{"compound": "δ-Y₂S₃", "system": "electrons as charge carriers", "method": "HSE06 + SOC", "Seebeck coefficient at 300 K (doping 1e+18 per cm³) [μV/K]": -455, "Seebeck coefficient at 300 K (doping 1e+19 per cm³) [μV/K]": -260, "Seebeck coefficient at 300 K (doping 1e+20 per cm³) [μV/K]": -92, "Seebeck coefficient at 300 K (doping 1e+21 per cm³) [μV/K]": -20}
{"compound": "BeK₄As₂", "space_group": "R3̄m, No. 166", "system": "valence-band holes", "method": "HSE06 + SOC", "remark": "The holes are so heavy that they may hop rather than move in bands, which the calculation assumes", "Seebeck coefficient at 300 K (doping 1e+18 per cm³) [μV/K]": 768, "Seebeck coefficient at 300 K (doping 1e+19 per cm³) [μV/K]": 570, "Seebeck coefficient at 300 K (doping 1e+20 per cm³) [μV/K]": 374, "Seebeck coefficient at 300 K (doping 1e+21 per cm³) [μV/K]": 185}
{"compound": "Ag2In2Se3S", "space_group": "C2", "system": "holes", "method": "HSE06 + SOC", "Seebeck coefficient at 300 K (doping 1e+18 per cm³) [μV/K]": 438, "Seebeck coefficient at 300 K (doping 1e+19 per cm³) [μV/K]": 253, "Seebeck coefficient at 300 K (doping 1e+20 per cm³) [μV/K]": 124, "Seebeck coefficient at 300 K (doping 1e+21 per cm³) [μV/K]": 54}
{"compound": "NaB₃H₈", "space_group": "Pmn2₁, No. 31", "system": "electrons as charge carriers", "method": "r2SCAN + SOC", "Seebeck coefficient at 300 K (doping 1e+18 per cm³) [μV/K]": -627, "Seebeck coefficient at 300 K (doping 1e+19 per cm³) [μV/K]": -429, "Seebeck coefficient at 300 K (doping 1e+20 per cm³) [μV/K]": -233, "Seebeck coefficient at 300 K (doping 1e+21 per cm³) [μV/K]": -67}
{"compound": "HoB₂C₂", "space_group": "P4/mbm, No. 127", "system": "electrons as charge carriers", "method": "HSE06", "Seebeck coefficient at 300 K (doping 1e+18 per cm³) [μV/K]": -5, "Seebeck coefficient at 300 K (doping 1e+19 per cm³) [μV/K]": -5, "Seebeck coefficient at 300 K (doping 1e+20 per cm³) [μV/K]": -5, "Seebeck coefficient at 300 K (doping 1e+21 per cm³) [μV/K]": -4}
{"compound": "VLiCs₂O₄", "space_group": "Cmc2₁, No. 36", "system": "electrons as charge carriers", "method": "HSE06 + SOC", "remark": "The electrons are so heavy that they may hop rather than move in bands, which the calculation assumes", "Seebeck coefficient at 300 K (doping 1e+18 per cm³) [μV/K]": -717, "Seebeck coefficient at 300 K (doping 1e+19 per cm³) [μV/K]": -519, "Seebeck coefficient at 300 K (doping 1e+20 per cm³) [μV/K]": -322, "Seebeck coefficient at 300 K (doping 1e+21 per cm³) [μV/K]": -136}
{"compound": "Sr₂Sb", "space_group": "I4/mmm, No. 139", "system": "valence-band holes", "method": "HSE06 + SOC", "Seebeck coefficient at 300 K (doping 1e+18 per cm³) [μV/K]": 5, "Seebeck coefficient at 300 K (doping 1e+19 per cm³) [μV/K]": 7, "Seebeck coefficient at 300 K (doping 1e+20 per cm³) [μV/K]": 29, "Seebeck coefficient at 300 K (doping 1e+21 per cm³) [μV/K]": 13}
{"compound": "monazite-type BiPO₄", "space_group": "P2₁/c, No. 14", "system": "valence-band holes", "method": "HSE06 + SOC", "Seebeck coefficient at 300 K (doping 1e+18 per cm³) [μV/K]": 648, "Seebeck coefficient at 300 K (doping 1e+19 per cm³) [μV/K]": 450, "Seebeck coefficient at 300 K (doping 1e+20 per cm³) [μV/K]": 262, "Seebeck coefficient at 300 K (doping 1e+21 per cm³) [μV/K]": 124}
{"compound": "InAsSe", "space_group": "Pnma, No. 62", "system": "electrons as charge carriers", "method": "r2SCAN + SOC", "remark": "The undoped crystal's own electrons and holes change the coefficient by 10 μV/K or more up to 10¹⁸ per cm³ at 900 K, and the second set's often at heavier doping and lower temperature too. Those values hang on the gap, and on giving electrons and holes the same relaxation time. r2SCAN usually makes a gap too narrow. HSE06 gives these bands a gap of 1.22 eV", "Seebeck coefficient at 300 K (doping 1e+18 per cm³) [μV/K]": -378, "Seebeck coefficient at 300 K (doping 1e+19 per cm³) [μV/K]": -189, "Seebeck coefficient at 300 K (doping 1e+20 per cm³) [μV/K]": -57}
{"compound": "YOF", "space_group": "Fddd, No. 70", "system": "electrons as charge carriers", "method": "r2SCAN + SOC", "Seebeck coefficient at 300 K (doping 1e+18 per cm³) [μV/K]": -421, "Seebeck coefficient at 300 K (doping 1e+19 per cm³) [μV/K]": -229, "Seebeck coefficient at 300 K (doping 1e+20 per cm³) [μV/K]": -78}
{"compound": "Sc2Te3", "space_group": "P21/m", "system": "electrons", "method": "r2SCAN + SOC", "remark": "The undoped crystal's own electrons and holes change the coefficient by 10 μV/K or more up to 10¹⁸ per cm³ at 300 K, up to 10¹⁹ at 600 K and up to 10²⁰ at 900 K, and the second set's often at heavier doping and lower temperature too. Those values, of which some even have their sign reversed, hang on the gap, and on giving electrons and holes the same relaxation time. r2SCAN usually makes a gap too narrow. HSE06 gives these bands a gap of 0.56 eV", "Seebeck coefficient at 300 K (doping 1e+18 per cm³) [μV/K]": -442, "Seebeck coefficient at 300 K (doping 1e+19 per cm³) [μV/K]": -380, "Seebeck coefficient at 300 K (doping 1e+20 per cm³) [μV/K]": -201, "Seebeck coefficient at 300 K (doping 1e+21 per cm³) [μV/K]": -63}
{"compound": "Ga₂MgSiN₄", "space_group": "I4̄2m, No. 121", "system": "electrons as charge carriers", "method": "HSE06 + SOC", "Seebeck coefficient at 300 K (doping 1e+18 per cm³) [μV/K]": -336, "Seebeck coefficient at 300 K (doping 1e+19 per cm³) [μV/K]": -154, "Seebeck coefficient at 300 K (doping 1e+20 per cm³) [μV/K]": -43}